Calculations on ordered Ga0.6In0.4P (R3m, no. 160) with GFN1-xTB (tight binding) yield a C44 of 30.37 GPa, a ν_VRH of 0.294, a hardness (Vickers, empirical estimate) of 5.131 GPa, a longitudinal wave velocity of the polycrystalline aggregate of 5.294 km/s, a S-wave velocity of the polycrystalline material of 2.858 km/s and an elastic Debye temperature θD of 330.6 K.
With RPBE, we obtain for Fe3Ag2Co3Ga2 (P4mm, no. 99) a density of states N(E) averaged over approximately EF ± 0.2 eV of 0.591 states/eV per atom, a spin polarization around the Fermi energy of -43.67 % and a highest spin moment of any atom of 2.955 μB.
With GGA-PBEsol, we obtain for ordered Cd0.25Zn0.75S0.75Se0.25 (R3m, no. 160) ((0001) plane strained biaxially by +3%) (remark: doubtful) a direction-averaged optical dielectric constant of 6.637 and a long-wavelength index of refraction (isotropic average) of 2.576.
Calculations on ZrVSe4 (Pc) (-3.6% biaxial strain in the (001) plane, other dimensions held) with GGA-PBEsol yield a density of states N(E) averaged over approximately EF ± 0.4 eV of 0.383 states/eV per atom, a spin polarization around the Fermi energy of 62.83 %, a highest spin moment of any atom of 1.063 μB, a strain energy Es of 29.93 meV atom⁻¹ and an average in-plane stress (tensile positive) of -6.603 GPa.
With HSE06 hybrid DFT, we obtain for PbSrTi2O6 (Amm2) a calculated Eg (direct) of 3.804 eV.
With GGA-PBE, we obtain for Cu2ZnSnO4 (P-3m1, no. 164) (-2.4% biaxial strain in (0001), no Poisson relaxation) (remark: doubtful: the smearing may have much effect on the result) a density of states N(E) averaged over approximately EF ± 0.2 eV of 0.547 states/eV per atom and a highest spin moment of any atom of 0.002 μB.
With DFT-LDA, we obtain for Al2PSb (R3m) (at 8 GPa) a softest optical mode frequency at q = 0 (negative if unstable) of 50.69 1/cm.
With PBE+U, we obtain for Gd2Fe15Ga2C3 (R-3m) a net magnetic moment μ of 0.72 μB/atom.
Calculations on PbGeSi4N8 (I-4) with PET-OMat-S (machine-learned potential) yield a volume of 11.2 Å^3/atom.
With rigid-ion Morse (force field), we obtain for Mg4Zn3O7 (C2/m, no. 12) (ordered C2/m structure with 52% unlike-atom pairs) a volume of 9.3 Å^3/atom.
With MACE-MPA-0 (machine-learned potential), we obtain for wurtzite gallium(III) antimonide (P63mc, no. 186) (under 0.5 GPa) a softest optical mode frequency at q = 0 (negative if unstable) of 46.96 1/cm.
With GGA-PBEsol, we obtain for GaB2N2P (P3m1, no. 156) (under 12 GPa) a relative volume change of -5.067 %.